Simulation summary

* K2Se5 (space group C2/m): r²SCAN+rVV10 splitting of the top two valence bands 0.98 eV
* Au6Ag2Pd (space group C2/m): r²SCAN unscreened Drude plasma energy 6.89 eV, minimum unscreened ħω_p over polarizations 6.36 eV, LSPR quality factor −ε′/ε″ (λ = 633 nm) 0.78, solar absorptance αs (opaque) 28 %, VLT (10 nm film) 37 %, width of the photon-energy range with hyperbolic dispersion 0.00 eV
* Al2Na2SiS6 (space group Cc): r²SCAN average electron effective mass 0.60 mₑ
* Zn2La3Ca (space group Pmc21): r²SCAN elastic tensor component C11 60.2 GPa, elastic tensor component C12 23.9 GPa, elastic tensor component C13 24.1 GPa, elastic tensor component C22 55.0 GPa, elastic tensor component C23 26.6 GPa, elastic tensor component C33 39.8 GPa
* TlCl (space group Cmcm): r²SCAN+rVV10 mh* (∥ c) 0.37 mₑ, a-axis hole effective mass 0.69 mₑ, effective mass of holes in the b direction 0.81 mₑ; vs experiment: TlCl (CsCl structure, Pm-3m): hole mass 0.98 m_e (along perpendicular, polaron mass, X point); TlCl (phase not stated): hole mass 0.98 m_e (transverse, polaron mass, 100 ellipsoid, at 5 K or lower, cyclotron resonance)
* AuIr5Y6 (space group Immm): r²SCAN unscreened Drude plasma energy 4.87 eV, minimum unscreened ħω_p over polarizations 3.72 eV, lowest plasmon excitation energy 11.25 eV, LSPR quality factor −ε′/ε″ (λ = 633 nm) 0.78, solar absorptance αs (opaque) 37 %, VLT (10 nm film) 46 %
* AgLi2Ge (space group R-3m): r²SCAN ε2^inter(3 eV) 9.0, ε2^inter(5 eV) 7.2
* In9La2Sr (space group P4/mmm): r²SCAN N(EF) 0.55 per eV per atom